DFT results

According to DFT-r2SCAN, Fr2Rb6Te3Se in Fmm2 has an energy of formation of -1.20 eV/atom.
At the r2SCAN+SOC level, Ta2TiMoSi4 in Pmm2 shows an energy of formation of -0.29 eV/atom.
At the BLYP level, CNRuTi in I-4m2 (remark: doubtful: it includes the strain energy of another functional's geometry) shows an energy of formation of -0.25 eV/atom.
At the optPBE-vdW level, AuCuGaInTe4 in I-4 shows an energy of formation of -0.23 eV/atom.